DFT results

Task: estimate the r²SCAN result for diffusion of the interstitial F along the Σ7 (321)[-111] symmetric tilt grain boundary in CsCl-type RuAl (remark: not checked against measurements; some host atoms leave their sites in the lowest form).
Answer: energy change on moving the defect from bulk RuAl to the boundary (negative if energetically favourable) -2.17 eV